Simulation summary

At the r2SCAN level, Mn3Fe9Co2Ni (space group Cm) shows a near-Fermi-level density of states (DOS, window half-width ≈ 0.4 eV) of 0.752 states/eV per atom, a spin polarization ratio near the Fermi energy of -57.32 % and a maximum spin magnetic moment on a single atom of 3.468 μB.
At the PET-MAD-S 1.6 (machine-learned potential) level, Y5Sn3N8 (yttrium tin nitride) (space group R-3m) shows an E_form of -1.0 eV/atom.
At the MS-PBEl level, In3CuAl3Ge2 (space group P-62m) shows a mean atomic volume of 19 Å³ per atom.
According to PET-OMAD-S (machine-learned potential), TiSnSe (space group P4/nmm) has a Voigt–Reuss–Hill shear modulus of 46.50 GPa, a modulus of elasticity (Hill average) of 120.2 GPa, an elastic constant C11 of 157.6 GPa, an elastic constant C12 of 85.07 GPa, an elastic constant C13 of 46.96 GPa and an elastic constant C33 of 192.7 GPa.